ZnAgCaGe2 [I-4m2] was studied in r²SCAN, where its unscreened free-carrier plasma energy ħω_p equals 4.78 eV, its smallest principal value of unscreened ħω_p equals 4.38 eV, its lowest-energy plasmon equals 14.08 eV, its solar absorptance αs (opaque) equals 49 %, its light transmittance τv of a 10 nm layer equals 32 % and its width of the hyperbolic region equals 0.17 eV.

Within r2SCAN+rVV10, C10H14B2Cl4N2O4Pt [P-1] is found to have an elastic constant C44 of 10.1 GPa, an elastic constant C55 of 18.7 GPa, an elastic constant C66 of 7.7 GPa, an elastic constant C14 of -7.2 GPa, an elastic constant C15 of -2.6 GPa and an elastic constant C16 of 6.2 GPa.

IrS2 [Pnma] was studied in r2SCAN shifted to the HSE06 gap, where its long-wavelength limit of the optical refractive index n∞ equals 3.71, its electronic dielectric constant equals 13.8, its refractive index at 589 nm equals 4.45, its Δn (long-wavelength limit) equals 0.353, its Δn at 589 nm equals 0.680 and its energy at which direct absorption first reaches 1 per micrometre equals 1.35 eV.

GaZn2La6 [Fmmm] was studied in r²SCAN, where its modulus of rigidity equals 22.6 GPa, its Young's modulus equals 56.3 GPa, its negative ratio of transverse to axial strain equals 0.25, its calculated density equals 6.26 g/cm³, its bulk modulus B equals 36.5 GPa and its universal anisotropy factor AU equals 0.54.

Within r2SCAN+rVV10 shifted to the HSE06 gap, Rb3HBrCl [P21/m] is found to have a refractive index n for 589 nm light polarised normal to (001) of 1.60, a refractive index nb at 589 nm of 1.61 and an a-axis refractive index at 589 nm of 1.61.

C12H25NO5 [P1] was studied in r2SCAN+rVV10, where its electron effective mass at 3° from the b axis equals 4.2 m_0 and its electron mass in a direction 2° away from the perpendicular to the b–c plane equals 11 m_0.

Sr2AgAu3Al4 [P-4m2] was studied in r²SCAN, where its orbital-resolved DOS at EF for Sr 4d (eV⁻¹ per Sr atom) equals 0.58, its orbital-resolved DOS at EF for Ag 4d (eV⁻¹ per Ag atom) equals 0.067, its orbital-resolved DOS at EF for Au 5d (eV⁻¹ per Au atom) equals 0.092 and its orbital-resolved DOS at EF for Al 3p (eV⁻¹ per Al atom) equals 0.58.

Within r²SCAN, Dy2OS2 [Pnma] is found to have a nearest-neighbour Dy–O distance of 2.21 Å and a nearest-neighbour Dy–S distance of 2.70 Å.

Within r²SCAN, B2 OsZr is found to have an average net Bader charge per Zr atom of 1.68 e and an average net Bader charge per Os atom of -1.68 e.

CdBi2Ba3O9 [P-3m1] was studied in r²SCAN, where its worst-axis ρ0λ equals 158 ×10⁻¹⁶ Ω m².

HfPSe [Immm] was studied in r²SCAN, where its lightness (L*) equals 67, its CIELAB a* (+ red, − green) equals -1, its b* (CIELAB color) equals -6 and its CIELAB chroma equals 6.

Sn4VTi [I4/mcm] was studied in r²SCAN, where its theoretical band-gap energy equals 0.00 eV.

Within r²SCAN, Zn7Cu3 [C2/m] is found to have a mean Bader atomic volume of copper of 13.0 Å³ and a mean Bader atomic volume of zinc of 12.9 Å³.

Within r²SCAN, Cu5Pt6Ti [Cmmm] is found to have a plasma frequency ωp of 5.22 eV, an RMS Fermi velocity of 6.21 ×10⁵ m/s, a product of electrical resistivity ρ and carrier mean free path λ of 11.7 ×10⁻¹⁶ Ω m², a smallest principal plasma frequency of 4.94 eV, an ωp,max of 5.60 eV and a resistivity × MFP along the best axis of 9.96 ×10⁻¹⁶ Ω m².

Ru5VTa2B2 [P4/mbm] was studied in r²SCAN, where its E_form equals -0.58 eV/atom.

Within r2SCAN+U, Nb4Mn6MgO18 [P3] is found to have a magnetic moment of 0.07 μB per atom.

Within HSE, NpNiYO6 [P-31c] is found to have a theoretical band-gap energy of 2.52 eV.

AgPd4Fe [Pmmm] was studied in r²SCAN, where its mean Bader atomic volume of iron equals 11.0 Å³, its mean Bader atomic volume of palladium equals 15.9 Å³ and its mean Bader atomic volume of silver equals 15.2 Å³.

Within r²SCAN, IrY2Ge2 [P4/mbm] is found to have an average net Bader charge per Y atom of 1.58 e, an average net Bader charge per Ir atom of -1.38 e and an average net Bader charge per Ge atom of -0.89 e.

Ni5Se4O12Br2 [P-1] was studied in r2SCAN+U, where its B/G equals 1.91, its longitudinal wave speed cL equals 4.57 km/s, its transverse speed of sound equals 2.54 km/s, its average acoustic velocity equals 2.83 km/s, its ΘD equals 344 K and its glass limit of κ_lat equals 0.89 W/(m K).

Within r2SCAN+rVV10, SnScNaBr6 [P-31c] is found to have an E_form of -1.51 eV/atom.

Within r²SCAN, OsCd3Na3O8 [R-3m] is found to have a theoretical electronic band gap Eg with SOC included of 0.00 eV.

Within r²SCAN, AuFrH3 [I4/mmm] is found to have a theoretical min. direct gap of 3.46 eV, a theoretical electronic band gap Eg with SOC included of 3.20 eV and a theoretical lowest direct energy gap with spin–orbit effects of 3.36 eV.

Within r2SCAN+rVV10, C8H9F8N4NiP [C2/c] is found to have an average on-site plus induced spin moment μs per Ni of 2 μ_B.